Crystal  Space group  Case  Functional  Remark  Result
H⁻ + AlH(CF3) dissociation channel of isolated AlH2(CF3)⁻  -  -  ωB97M-V//ωB97X-D3(BJ)  not checked against measurements  E_diss at 0 K 3.79 eV
bare (110) face of tungsten  -  MoCl5 adsorbed on a full inhibitor layer of hexanethiol (bound by HexSH → C6H13S* + ½ H2; 6.1 per nm²), less one molecule per cell,, 1.48 nm² supercell  transition-state theory on optB88-vdW//r2SCAN+rVV10  not checked against measurements; each molecule is taken to wait as the bound ion; it binds more strongly between the inhibitors; the adsorbed precursor is ionized, so this holds only at about one per cell; the reference layer relaxed to a lower form; with estimated vibrations  Arrhenius Ea for molecular desorption at 400 °C 1.66 eV; log10 of the molecular desorption rate constant in s⁻¹ at 250 °C 0.9; log10 of the molecular desorption rate constant in s⁻¹ at 400 °C 4.4; log10 of the molecular desorption rate constant in s⁻¹ at 550 °C 6.7
SiO adsorbed on Si-precovered Ru(0001) with 15.7 Si atoms per nm²  -  surface cell area 1.02 nm²  optB88-vdW//rev-vdW-DF2  the same calculation in rev-vdW-DF2 missed its lab check on clean surfaces; the layer is metastable  adsorption energy ΔE_ads (exothermic negative) -2.62 eV; weakening of adsorption relative to the clean surface (positive if weaker) 0.06 eV
CuAu-I ordered InGaAs2  P-4m2  C migration by the interstitial mechanism, an ordered alloy, path: the lowest for long-range travel within one plane, charge +2  r²SCAN  not checked against measurements  migration energy ΔEm 0.95 eV
scandium-doped wurtzite GaN (16.7% of cation sites)  -  (0001) film, biaxial strain ε = +2%, one Ga40Sc8N48 quasirandom cell, lowest-lying unconstrained +P to −P path found, 48 f.u.  r2SCAN+rVV10  -  transition-state cell volume normalized per cation site 24.32 Å3; c/a (TS) 1.563; calculated VBM–CBM gap (at the transition state) 2.22 eV
rutile-type TiO2–SnO2 superlattice with (001) interfaces  -  1 and 1 cation planes in turn, stress-free, space group Cmm2  HSE06 on r2SCAN+rVV10 geometries  not checked against measurements  calculated VBM–CBM gap 3.59 eV
adsorbed layer of C atoms on Rh(211)  -  surface cell area 1.07 nm²  RPBE//rev-vdW-DF2  a forced packing, past saturation  average formation energy per adsorbate at a coverage of 16.9 nm⁻², relative to gas-phase CH4 and H2 3.31 eV
monoclinic HfO2  -  Al_Hf, defects of charge +1 at 1 x 10^20 /cm^3, no scattering by free electrons or holes, axis convention c > b > a  HSE06 (partly with r2SCAN force constants) + T-matrix and Boltzmann transport  the same calculation in r2SCAN missed its lab check on dopants that give free carriers; the defect's scattering is probably a little low; the host's anharmonic force constants fit less well than usual; rough, as a distortion around the defect is nearly unstable  κL along a at 300 K 9.43 W/m-K; lattice thermal conductivity along the b axis at 300 K 9.89 W/m-K; lattice thermal conductivity perpendicular to the ab plane at 300 K 8.37 W/m-K
gas-phase reaction [Sr(OiPr)2]2 → 2 Sr(OiPr)2  -  -  a collision-limit estimate on r2SCAN-D4//PBE0-D3(BJ)  not checked against measurements  upper-bound log10 k(p→∞) at 200 °C, with k in s⁻¹ -6.2; upper-bound log10 k(p→∞) at 300 °C, with k in s⁻¹ -1.3; upper-bound log10 k(p→∞) at 400 °C, with k in s⁻¹ 2.1
the gas-phase reaction AsH2(SMe) → AsH2 + SMe  -  -  a collision-limit estimate on CCSD(T)//PBE0-D3(BJ)  not checked against measurements  upper-bound log10 k(p→∞) at 200 °C, with k in s⁻¹ -8.1; upper-bound log10 k(p→∞) at 300 °C, with k in s⁻¹ -3.5; upper-bound log10 k(p→∞) at 400 °C, with k in s⁻¹ -0.4
substitutional W on the Ta site in amorphous Ta50C25N25  -  mean of the per-site values  RPBE on r2SCAN geometries  not checked against measurements; a learned potential made the glass; sites were chosen for an easy hop of the host's atom  binding energy of the solute–V_Ta pair at neighbouring sites (positive = bound) -0.08 eV; hopping barrier to a neighbouring vacant Ta site 1.40 eV; relative activation energy for vacancy hopping vs Ta (barrier difference less binding) 0.23 eV
polar orthorhombic (Pca21) Hf0.5Zr0.5O2 with Mg on 3.12% of the cation sites and W on 3.12% of the cation sites  -  zero external stress, random alloy modelled by one Hf15Zr15MgWO64 SQS  GGA-PBEsol  not checked against measurements  cell parameter a 5.237 Å; lattice parameter b 5.026 Å; lattice constant c 5.052 Å
As dangling bond (backed by two Ga and one As) near the interface of Al2O3 on As-terminated GaAs(001)  -  1.6 Å into the GaAs from interface 2, the lower As-terminated (001) face of GaAs against Al2O3, total charge 0, reaction: As• + H2 → As-H + H  HSE  one path at one site in one model; the bonds that change differ from those named; the released atom ends up bonded, not free; not checked against measurements  energy of the transition state relative to the neutral passivated site alone and a free H atom -1.82 eV; energy of the final state relative to the neutral passivated site alone and a free H atom -2.12 eV
amorphous In2O3  -  In atom (bonded to 5 O and 1 H; to 5 O without the defect; 2.26 Å from the defect) at interstitial H (charge -1; as H on metal; nearest metals In at 1.8 Å, In at 2.3 Å, In at 2.5 Å, In at 2.5 Å and In at 3.2 Å)  LAK on r2SCAN geometries  such values missed their lab check, which had only other elements; a learned potential made the glass; usually not the lowest form at this charge  QCC C_Q for In-115 278 MHz
single Fe atom on freestanding monolayer h-BN with one B vacancy  -  adsorbed state, relaxed  r2SCAN+rVV10  this method missed its lab check  vertical distance from the sheet midplane 1.07 Å
the reaction HCOOH* → COOH* + H* on Mo(110) precovered with 8.9 Cl per nm²  -  1.12 nm² cell  optB88-vdW//rev-vdW-DF2  not checked against measurements; the layer rearranges into a higher form than its reference, and a lower one may exist  ΔE of reaction with adsorbates at infinite separation 0.34 eV
H-terminated Si(111) (initially one H per surface Si) with 5.2 H atoms per nm² replaced by Br  -  recoil ejection of Br from the surface, outermost Br coordinated to 1 Si of the surface, one run after a 4.904 eV kick straight out along the normal, lateral cell area 1.15 nm², 0 K  r2SCAN molecular dynamics  -  pull-back force on Br at 16.19 fs 2.35 eV/Å; pull-back force on Br at 33.79 fs 2.20 eV/Å; pull-back force on Br at 53.59 fs 1.90 eV/Å; pull-back force on Br at 82.19 fs 1.23 eV/Å; pull-back force on Br at 115.19 fs 0.46 eV/Å
α-cristobalite SiO2(101) slab with single (Q3) silanols at a coverage of 4.9 nm⁻²  -  C atom (in C9H23HfN2O; bonded to H, O and 2 C) of the adsorbed product of the step O-Hf(NEtMe)3* + iPrOH → O-Hf(NEtMe)2(OiPr)* + HNEtMe (earlier: Hf(NEtMe)4 binds at O-H and loses NEtMe as HNEtMe), areal coverage of 0.61 per square nanometer  PBEsol ΔSCF on r2SCAN+rVV10 geometries  its lab check passed, but had no case like this; the product may have lower forms  EB(C 1s) (adsorbate-free surface E_vac = 0, calibrated to one experimental line) 291.75 eV
clean (110) surface of RuAl  -  Co atom (in C10H9Co2O4; bonded to 4 C and Co, and to 2 Al and 2 Ru of the surface) of reacted dicobalt hexacarbonyl tert-butylacetylene (split into C10H9Co2O4 (on Al and Ru), 2 × CO (on Ru) and H (on Ru)), areal coverage of 1.00 per square nanometer  r2SCAN ΔSCF on r2SCAN+rVV10 geometries  its lab check passed, but had no case like this; its calibration, in a metal, may not carry over; other products may be lower; less sure for a transition metal in a compound  Co 2p3/2 BE (vs. EF, one-point calibration to experiment) 778.99 eV
bare TiN(100) slab  -  reaction AlMe2(OiPr) → AlMe2* + OiPr* (AlMe2(OiPr) = isopropoxodimethylaluminium), 1.16 nm² supercell  r2SCAN+rVV10  -  Al–O separation at the saddle point for the bond that breaks 3.20 Å; lower bound on the saddle-point imaginary frequency 99 1/cm
self-trapped-hole peroxide state (q = +2) in a-In-Ga-Zn-O with In:Ga:Zn = 4:1:1  -  on atoms within a few Å of an O site at the top of the valence band, originally bonded to Zn at 2.01 Å, Zn at 2.02 Å, In at 2.13 Å, In at 2.27 Å  DD-PBE0  a learned potential made the glass; not checked against measurements, and a related check on crystals missed; one site in one model  Ec − ε(2+/0) 1.41 eV; ε(2+/0) − Ev 1.44 eV
(0001)-oriented β-Si3N4 with 6.0 NH2 and 6.0 NH surface species per nm²  -  band of the Si-N stretch of NH2 bonded to Si (mixed with the motion of the slab's own bonds; 3 modes per cell) at the reacting site before the step N-H* + Hf(NMe2)4 → N-Hf(NMe2)3* + HNMe2, cell area 1.5 nm²  rev-vdW-DF2  -  mean bond length ⟨r⟩ of the stretching bonds 1.741 Å
CH3Br adsorbed on the (110) facet of Al3Ti with Al as the terminating layer  -  -  rev-vdW-DF2  this method missed its lab check on binding energies  harmonic-oscillator adsorption free energy at 10 Pa, 200 °C 0.69 eV; harmonic-oscillator adsorption free energy at 10 Pa, 300 °C 0.90 eV; harmonic-oscillator adsorption free energy at 10 Pa, 400 °C 1.10 eV
amorphous In-Ga-Zn oxide (In:Ga:Zn = 3:1:2)  -  In atom (bonded to 5 O; to 6 O without the defect; 2.54 Å from the defect) at interstitial H (charge +1; as a hydroxyl; nearest metals Zn at 2.5 Å, In at 2.5 Å, Zn at 2.7 Å, In at 2.8 Å and Ga at 3.5 Å)  LAK on r2SCAN geometries  such values missed their lab check, which had only other elements; a learned potential made the glass; includes a lasting rearrangement of the glass  QCC C_Q for In-115 -77 MHz